Computed values

CsCl-type RuSi, at a temperature of 300 K; r²SCAN; size of cubic forces relative to harmonic forces in per cent for classical thermal motion: 15; percentage share of four-phonon interactions in the scattering of heat-conducting phonons: 5; wave-like tunneling share of κ_L in percent: 1
Ba3CuPtO6 (C2/c), at a temperature of 600 K; r²SCAN; size of cubic forces relative to harmonic forces in per cent for classical thermal motion: 23; percentage share of four-phonon interactions in the scattering of heat-conducting phonons: 7; wave-like tunneling share of κ_L in percent: 17
BiCuO3 (Pnma), at 300 K; r²SCAN; size of cubic forces relative to harmonic forces in per cent for classical thermal motion: 15; percentage share of four-phonon interactions in the scattering of heat-conducting phonons: 8; wave-like tunneling share of κ_L in percent: 4
MgGeO3 (P21/m), at 600 K; r²SCAN+rVV10; size of cubic forces relative to harmonic forces in per cent for classical thermal motion: 21; percentage share of four-phonon interactions in the scattering of heat-conducting phonons: 12; wave-like tunneling share of κ_L in percent: 6
Cu2ZnSiSe4 (I-4), at 600 K; r²SCAN; size of cubic forces relative to harmonic forces in per cent for classical thermal motion: 29; percentage share of four-phonon interactions in the scattering of heat-conducting phonons: 22; wave-like tunneling share of κ_L in percent: 8
alpha-Na2MoO4, at a temperature of 600 K; r²SCAN; size of cubic forces relative to harmonic forces in per cent for classical thermal motion: 22; percentage share of four-phonon interactions in the scattering of heat-conducting phonons: 23; wave-like tunneling share of κ_L in percent: 28
ZnInGaSe4 (I-4), at 600 K; r²SCAN+rVV10; size of cubic forces relative to harmonic forces in per cent for classical thermal motion: 27; percentage share of four-phonon interactions in the scattering of heat-conducting phonons: 15; wave-like tunneling share of κ_L in percent: 3
Na2Zn2Si2O7 (Ama2), at 300 K; r²SCAN; size of cubic forces relative to harmonic forces in per cent for classical thermal motion: 16; percentage share of four-phonon interactions in the scattering of heat-conducting phonons: 16; wave-like tunneling share of κ_L in percent: 14
FeScF6 (R-3), at 300 K; r²SCAN+U; size of cubic forces relative to harmonic forces in per cent for classical thermal motion: 20; percentage share of four-phonon interactions in the scattering of heat-conducting phonons: 15; wave-like tunneling share of κ_L in percent: 12
half-Heusler TiRhBi, at a temperature of 600 K; r²SCAN; size of cubic forces relative to harmonic forces in per cent for classical thermal motion: 22; percentage share of four-phonon interactions in the scattering of heat-conducting phonons: 16; wave-like tunneling share of κ_L in percent: 1
Ca3Mg2Cu2As4 (P-3m1), at 600 K; r²SCAN; size of cubic forces relative to harmonic forces in per cent for classical thermal motion: 28; percentage share of four-phonon interactions in the scattering of heat-conducting phonons: 12; wave-like tunneling share of κ_L in percent: 11
MnCr(PO4)2 (P2_1/m), at a temperature of 600 K; r²SCAN+U; size of cubic forces relative to harmonic forces in per cent for classical thermal motion: 18; percentage share of four-phonon interactions in the scattering of heat-conducting phonons: 11; wave-like tunneling share of κ_L in percent: 11
Cs4USe5 (I4), at a temperature of 300 K; r²SCAN+rVV10; size of cubic forces relative to harmonic forces in per cent for classical thermal motion: 23; percentage share of four-phonon interactions in the scattering of heat-conducting phonons: 12; wave-like tunneling share of κ_L in percent: 15
Ti5Sn3 (P63/mcm), at 600 K; r²SCAN; size of cubic forces relative to harmonic forces in per cent for classical thermal motion: 20; percentage share of four-phonon interactions in the scattering of heat-conducting phonons: 12; wave-like tunneling share of κ_L in percent: 10
MnGeSe3 (R-3), at a temperature of 300 K; r²SCAN+rVV10; size of cubic forces relative to harmonic forces in per cent for classical thermal motion: 20; percentage share of four-phonon interactions in the scattering of heat-conducting phonons: 7; wave-like tunneling share of κ_L in percent: 4
K3Cu3As2 (R-3m), at a temperature of 300 K; r²SCAN; size of cubic forces relative to harmonic forces in per cent for classical thermal motion: 26; percentage share of four-phonon interactions in the scattering of heat-conducting phonons: 30; wave-like tunneling share of κ_L in percent: 23
CaAlSiO4(OH) (P2_12_12_1), at a temperature of 300 K; r²SCAN; size of cubic forces relative to harmonic forces in per cent for classical thermal motion: 13; percentage share of four-phonon interactions in the scattering of heat-conducting phonons: 4; wave-like tunneling share of κ_L in percent: 7
BaCdO2 (Pnma), at a temperature of 300 K; r²SCAN; size of cubic forces relative to harmonic forces in per cent for classical thermal motion: 22; percentage share of four-phonon interactions in the scattering of heat-conducting phonons: 7; wave-like tunneling share of κ_L in percent: 9
HgBeS2 (Pna2_1), at a temperature of 600 K; r²SCAN; size of cubic forces relative to harmonic forces in per cent for classical thermal motion: 29; percentage share of four-phonon interactions in the scattering of heat-conducting phonons: 26; wave-like tunneling share of κ_L in percent: 28
Sr2VN3 (C2/c), at 600 K; r²SCAN; size of cubic forces relative to harmonic forces in per cent for classical thermal motion: 20; percentage share of four-phonon interactions in the scattering of heat-conducting phonons: 28; wave-like tunneling share of κ_L in percent: 46
Be3Mn4Ge3O12S (P-43n), at a temperature of 600 K; r²SCAN+U; size of cubic forces relative to harmonic forces in per cent for classical thermal motion: 23; percentage share of four-phonon interactions in the scattering of heat-conducting phonons: 11; wave-like tunneling share of κ_L in percent: 12
K8TiAs4 (Fd-3m), at 300 K; r²SCAN+rVV10; size of cubic forces relative to harmonic forces in per cent for classical thermal motion: 23; percentage share of four-phonon interactions in the scattering of heat-conducting phonons: 9; wave-like tunneling share of κ_L in percent: 22
Rb4MnBr6 (R-3c), at a temperature of 300 K; r²SCAN+U+rVV10; size of cubic forces relative to harmonic forces in per cent for classical thermal motion: 29; percentage share of four-phonon interactions in the scattering of heat-conducting phonons: 11; wave-like tunneling share of κ_L in percent: 37
Y2FeRuO7 (Imma), at 300 K; r²SCAN+U; size of cubic forces relative to harmonic forces in per cent for classical thermal motion: 15; percentage share of four-phonon interactions in the scattering of heat-conducting phonons: 15; wave-like tunneling share of κ_L in percent: 21
NiAl3 (Pnma), at a temperature of 600 K; r²SCAN; size of cubic forces relative to harmonic forces in per cent for classical thermal motion: 24; percentage share of four-phonon interactions in the scattering of heat-conducting phonons: 9; wave-like tunneling share of κ_L in percent: 15
Gd2OS2 (P2_1/c), at a temperature of 600 K; r²SCAN; size of cubic forces relative to harmonic forces in per cent for classical thermal motion: 22; percentage share of four-phonon interactions in the scattering of heat-conducting phonons: 8; wave-like tunneling share of κ_L in percent: 17
Ba2Hf3O8 (C2/m), at a temperature of 600 K; r²SCAN; size of cubic forces relative to harmonic forces in per cent for classical thermal motion: 21; percentage share of four-phonon interactions in the scattering of heat-conducting phonons: 8; wave-like tunneling share of κ_L in percent: 15
Ba3Ge2B6O16 (P-1), at a temperature of 300 K; r²SCAN; size of cubic forces relative to harmonic forces in per cent for classical thermal motion: 13; percentage share of four-phonon interactions in the scattering of heat-conducting phonons: 25; wave-like tunneling share of κ_L in percent: 20
Cu11V6O26 (P-1), at a temperature of 300 K; r²SCAN; size of cubic forces relative to harmonic forces in per cent for classical thermal motion: 17; percentage share of four-phonon interactions in the scattering of heat-conducting phonons: 13; wave-like tunneling share of κ_L in percent: 31
Rb2TlBi (P2_1/m), at a temperature of 300 K; r²SCAN+rVV10; size of cubic forces relative to harmonic forces in per cent for classical thermal motion: 28; percentage share of four-phonon interactions in the scattering of heat-conducting phonons: 11; wave-like tunneling share of κ_L in percent: 12
NiVO3 (P-1), at a temperature of 300 K; r²SCAN+U; size of cubic forces relative to harmonic forces in per cent for classical thermal motion: 15; percentage share of four-phonon interactions in the scattering of heat-conducting phonons: 4; wave-like tunneling share of κ_L in percent: 3
BiSbTe3 (P2_1/m), at a temperature of 300 K; r²SCAN+rVV10; size of cubic forces relative to harmonic forces in per cent for classical thermal motion: 22; percentage share of four-phonon interactions in the scattering of heat-conducting phonons: 9; wave-like tunneling share of κ_L in percent: 20